compound  space group  method  result
Ca4MgTa3N8  R-3m  r²SCAN  bandwidth of hyperbolic dispersion 0.00 eV; avg. Im ε_inter for λ from 800 to 2500 nm 0.85
KGaPo2  I4/mcm  r2SCAN+rVV10  electric field gradient Vzz at K 1.56 ×10²¹ V/m²; EFG asymmetry parameter η at the K site 0.00; K quadrupolar coupling magnitude 2.27 MHz; maximum potassium nuclear quadrupole resonance (NQR) frequency 1.13 MHz; electric field gradient Vzz at Ga -0.76 ×10²¹ V/m²; EFG asymmetry parameter η at the Ga site 0.00
Sr2Ag4AuGa3  P-4m2  r²SCAN  perceptual lightness L* 88; CIELAB a* -1; b* value 5; chroma C* 5
BaSrHfZrO6  F-43m  r²SCAN  ΔEf -3.60 eV/atom
Na2LiPSe4  I-4  r2SCAN+rVV10  volume per atom 24.2 A^3/atom
VMnGe  P-62m  r²SCAN  magnetization M 0.00 μB/atom
YRhCu  Cmcm  r²SCAN  ρλ figure of merit along the worst transport axis 18.2 ×10⁻¹⁶ Ω m²
MgPdAl  Imma  r²SCAN  rigidity modulus 62.1 GPa; modulus of elasticity 157 GPa; Poisson's ratio (μ) 0.26; crystal density 5.28 g/cc; bulk modulus (K) 109 GPa; universal anisotropy 0.30
Ba2AlSbTe5  Cmc2_1  r2SCAN+rVV10 shifted to the HSE06 gap  index of refraction along a at a wavelength of 589 nm 4.40; refractive index along the b axis at 589 nm 3.70; real part of the refractive index for E ∥ c at 589 nm 3.93
GdThTe4  Imm2  r2SCAN+rVV10  Gd 5d orbital occupancy per atom 2.0; Gd 4f orbital occupancy per atom 7.1; barycentre of the filled part of the Gd 4f band referenced to the Fermi energy -6.01 eV; Th 6d orbital occupancy per atom 2.6; Th 5f orbital occupancy per atom 0.6; barycentre of the filled part of the Th 5f band referenced to the Fermi energy -2.12 eV
Ca2MnSbO6  P2_1/m  r2SCAN+U  valence-band separation Ev1 − Ev2 within the VBM spin channel 0.03 eV
TeSe  I4/mmm  r2SCAN+rVV10  ΔEf 0.07 eV/atom